DFT results

MACE-MPA-0 (machine-learned potential) predicts that ordered Mg0.25Zn0.25Hg0.5Se0.25Te0.75 (#25) has an E_form of -0.44 eV/atom. PET-OMAD-S (machine-learned potential) gives Cs2AgAs (Cmcm) an E_form of -0.36 eV/atom. PBEsol predicts that ordered K1.5Rb0.5SnAs2 (#8) has an E_form of -0.39 eV/atom. PET-OMAD-S (machine-learned potential) predicts that PbBePAs (#24) has an E_form of 0.01 eV/atom. LDA gives Ga4BP5 (#160) an E_form of -0.27 eV/atom. PBEsol predicts that Ru2Si (Fm-3m) has an E_form of -0.10 eV/atom. SOGGA11 predicts that CaAuCuSi2 (I-4m2) has an E_form of -0.48 eV/atom. MS-B86bl gives Sr5Al (R32) (remark: doubtful: it includes the strain energy of another functional's geometry) an E_form of 0.17 eV/atom.